{"formula": "rutile SnO2", "case": "Ag dopant on a Sn site, charge -1, S = 1, approximately D2h symmetry", "xc": "hybrid DFT (HSE06)", "net spin on all the Ag atoms [electrons]": 0.89, "net spin on all the O atoms [electrons]": 1.10, "net spin on all the Sn atoms [electrons]": 0.01}